Simulation summary

SrPtIn (Pnma)
functional: the bands' velocities (r2SCAN, with PBEsol's spin-orbit correction)
r2SCAN plasma frequency: 3.54 eV

orthorhombic LuPt (Pnma)
functional: the bands' velocities (r2SCAN, with PBEsol's spin-orbit correction)
r2SCAN plasma frequency: 3.80 eV

tetragonal Hf₂Sb₃Zn (P4̄m2)
functional: r2SCAN
r2SCAN plasma frequency: 3.98 eV
ρ(300 K) for 8 nm × 8 nm wire from r2SCAN: 50.1 micro-ohm cm
phonon-limited resistivity at 77 K from the Ziman formula (r2SCAN): 7.75 micro-ohm cm
r2SCAN Drude scattering time τ at 300 K: 7.7 fs
temperature coefficient of the phonon-limited resistivity at 300 K: 0.348 % per K
resistivity anisotropy ρ_max/ρ_min (r2SCAN): 2.93

hexagonal InNTi₂ (P6₃/mmc)
functional: r2SCAN
r2SCAN plasma frequency: 3.40 eV
ρ(300 K) for 8 nm × 8 nm wire from r2SCAN: 54.5 micro-ohm cm
phonon-limited resistivity at 77 K from the Ziman formula (r2SCAN): 2.89 micro-ohm cm
r2SCAN Drude scattering time τ at 300 K: 12.6 fs
temperature coefficient of resistivity (TCR) due to electron-phonon scattering at 300 K, calculated with r2SCAN: 0.424 % per K
resistivity anisotropy ρ_max/ρ_min (r2SCAN): 1.09

orthorhombic AuNaSn (Pnma)
functional: the bands' velocities (r2SCAN, with PBEsol's spin-orbit correction)
r2SCAN plasma frequency: 3.82 eV

orthorhombic Pr₂Pt₃Si₅ (Ibam)
functional: r2SCAN
r2SCAN plasma frequency: 3.10 eV
ρ(300 K) for 8 nm × 8 nm wire from r2SCAN: 52.3 micro-ohm cm
phonon-limited resistivity at 77 K from the Ziman formula (r2SCAN): 5.11 micro-ohm cm
r2SCAN Drude scattering time τ at 300 K: 14.1 fs
temperature coefficient of resistivity (TCR) due to electron-phonon scattering at 300 K, calculated with r2SCAN: 0.381 % per K
resistivity anisotropy ρ_max/ρ_min (r2SCAN): 2.17

monoclinic CuNd₂Rh (P2₁/m)
functional: r2SCAN
r2SCAN plasma frequency: 3.97 eV
ρ(300 K) for 8 nm × 8 nm wire from r2SCAN: 43.8 micro-ohm cm
phonon-limited electrical resistivity at 77 K from the Ziman formula: 7.79 micro-ohm cm
r2SCAN Drude scattering time τ at 300 K: 8.5 fs
temperature coefficient of resistivity (TCR) due to electron-phonon scattering at 300 K, calculated with r2SCAN: 0.343 % per K
resistivity anisotropy ρ_max/ρ_min (r2SCAN): 1.64

rhombohedral ordered PmMg₁.₅Hg₁.₅ (R3m)
functional: r2SCAN
r2SCAN plasma frequency: 4.22 eV
ρ(300 K) for 8 nm × 8 nm wire from r2SCAN: 45.9 micro-ohm cm
phonon-limited resistivity at 77 K from the Ziman formula (r2SCAN): 5.30 micro-ohm cm
r2SCAN Drude scattering time τ at 300 K: 10.8 fs
temperature coefficient of resistivity (TCR) due to electron-phonon scattering at 300 K, calculated with r2SCAN: 0.346 % per K
ratio of the largest to the smallest principal resistivity: 1.14